First-principles data

SnZnSe2 (space group P-6m2) was studied in rev-vdW-DF2, where its density equals 4.636 g cm⁻³, its average nearest-neighbor distance ⟨dNN⟩ equals 2.576 angstrom, its unit-cell edge length a equals 4.003 angstrom, its c-axis lattice parameter equals 17.66 angstrom and its average Zn-site bond length (3 nearest neighbors) equals 2.379 angstrom.